Computed values

* In2Ga4P3As3 in P-4m2, neutral H interstitial, 24-atom cell, from the pure elements: DFT-HSE06 (remark: doubtful: it includes the strain energy of another functional's geometry) formation energy 1.83 eV
* Mg4Pt2PdAg in R-3m, neutral palladium monovacancy, 32-atom supercell, referenced to the pure elements: MACE-MPA-0 (machine-learned potential) formation energy 1.22 eV
* La3Zn8In3 in C2/m, neutral oxygen interstitial, 28-atom supercell, referenced to the pure elements: optPBE-vdW (remark: doubtful: it includes the strain energy of another functional's geometry) formation energy -3.25 eV
* BaAg10Zn2 in P-1, neutral zinc monovacancy, 26-atom supercell, referenced to the pure elements: DFT-PBEsol formation energy 1.08 eV
* LaRhPdSbAs in P4/nmm, neutral Rh vacancy, 30-atom cell, from the pure elements: rev-vdW-DF2 (remark: doubtful: it includes the strain energy of another functional's geometry) formation energy 1.05 eV
* ZrNbCN in P3m1, neutral zirconium monovacancy, 36-atom supercell, referenced to the pure elements: DFT-PBEsol formation energy 5.27 eV
* InAl7N8 in Cm, neutral Al vacancy (site 3 of 5), 32-atom cell, from the pure elements: DFT-r2SCAN formation energy 9.03 eV
* Ca2RhAl3 in R-3m, neutral calcium antisite on the aluminum site, 24-atom supercell, referenced to the pure elements: AM05 (remark: doubtful: it includes the strain energy of another functional's geometry) formation energy 1.86 eV
* BaMg4In8 in C2/m, neutral interstitial magnesium, 26-atom supercell, referenced to the pure elements: DFT (LDA) (remark: doubtful: it includes the strain energy of another functional's geometry) formation energy 0.42 eV
* LiZnBO3 in P-1, neutral lithium antisite on the zinc site (3-fold site), 48-atom supercell, referenced to the pure elements: r²SCAN+D3(BJ) formation energy 0.79 eV
* Mg7In4Sn in P-3m1, neutral magnesium antisite on the indium site (site 1 of 2), 48-atom supercell, referenced to the pure elements: DFT-r2SCAN formation energy 0.28 eV
* ScPdNi4 in F-43m, neutral palladium antisite on the nickel site, 24-atom supercell, referenced to the pure elements: TM (remark: doubtful: it includes the strain energy of another functional's geometry) formation energy 0.12 eV
* BiTeO4 in Cc, neutral O vacancy (site 8 of 8), 24-atom cell, from the pure elements: DFT-HSE06 (remark: doubtful: it includes the strain energy of another functional's geometry) formation energy 1.81 eV
* PbGe2Br6 in R-3m, neutral bromine monovacancy (site 1 of 3), 36-atom supercell, referenced to the pure elements: rVV10 formation energy 2.91 eV
* Ti6CN in P-31c, neutral carbon monovacancy, 48-atom supercell, referenced to the pure elements: DFT-PBEsol formation energy 2.05 eV
* NiAg4Al5 in Pm, neutral Al vacancy (site 4 of 5), 40-atom cell, from the pure elements: MACE-MPA-0 (machine-learned potential) formation energy 0.65 eV